Computed values

tetragonal HfSi₃C₄ (P4̄m2) by DFT-PBEsol → volume 12 A^3/atom
tetragonal BaMgAu₂Sn (I4̄m2) by DFT (r2SCAN) (remark: without LO-TO splitting) → top zone-centre optical mode 199 1/cm